Computed values

CuLi4PBrCl (space group Imm2) by HSE06 → ΔHf -1.1 eV/atom
NbVMoO8 (space group Cm) by mBEEF → ΔHf -2.5 eV/atom
Co4As3PSeS3 (space group R3) by LDA (remark: doubtful: it includes the strain energy of another functional's geometry) → ΔHf -0.6 eV/atom
CdCs2Br (space group Cmcm) by r2SCAN+SOC → ΔHf -1.1 eV/atom
Al2In3P3N2 (space group R3m) by r²SCAN → ΔHf -0.3 eV/atom
Cu2Au3Sn (space group C2/m) by PET-OMAD-S (machine-learned potential) → ΔHf 0.0 eV/atom
SnInNb (space group Cmcm) by GGA-PBEsol → ΔHf 0.0 eV/atom
In3As2P (space group I-4m2) by PET-OMAD-S (machine-learned potential) → ΔHf -0.2 eV/atom
Al5Cu4Rh (space group P4/m) by LDA → ΔHf -0.4 eV/atom
TaAlBa2O6 (space group P4/mmm) by LDA (remark: doubtful: it includes the strain energy of another functional's geometry) → ΔHf -3.6 eV/atom
Na6S2Se (space group I4/mmm) by HSE06 → ΔHf -1.2 eV/atom
ZnRh5 (space group Cmmm) by LDA (remark: doubtful: it includes the strain energy of another functional's geometry) → ΔHf -0.1 eV/atom